{"formula": "Ag2PbGeS4", "sg": "No. 12", "xc": "LAK", "density of states within about 0.2 eV of the Fermi level [states/eV per atom]": 0.279}
{"formula": "Mg3Hf3Tl2", "sg": "No. 38", "xc": "LAK", "density of states within about 0.2 eV of the Fermi level [states/eV per atom]": 0.527}
{"formula": "HfTiSi4", "sg": "Amm2", "xc": "WC", "density of states within about 0.2 eV of the Fermi level [states/eV per atom]": 0.239}
{"formula": "NbWS3Se", "sg": "No. 156", "case": "ε_[11-20] = -1%, uniaxial", "xc": "optB86b-vdW", "density of states within about 0.2 eV of the Fermi level [states/eV per atom]": 0.448}
{"formula": "NiSi", "sg": "Pmmn", "xc": "PW91", "density of states within about 0.2 eV of the Fermi level [states/eV per atom]": 0.291, "mean Fermi velocity [10⁵ m/s]": 5.726}
{"formula": "WVS2Se2", "sg": "No. 156", "case": "biaxial ε_∥ = -1%, (0001) plane", "xc": "PBE+rVV10L", "density of states within about 0.2 eV of the Fermi level [states/eV per atom]": 0.253, "spin polarisation near the Fermi level [%]": -34.78, "largest spin moment on one atom [μB]": 0.751}
{"formula": "ZrNb2IrSi4", "sg": "No. 6", "xc": "DFT-PBEsol", "density of states within about 0.2 eV of the Fermi level [states/eV per atom]": 0.563}
{"formula": "La2MnAlO6", "sg": "No. 123", "xc": "DFT-r2SCAN", "remark": "doubtful", "density of states within about 0.2 eV of the Fermi level [states/eV per atom]": 0.077, "spin polarisation near the Fermi level [%]": 78.17, "largest spin moment on one atom [μB]": 3.648}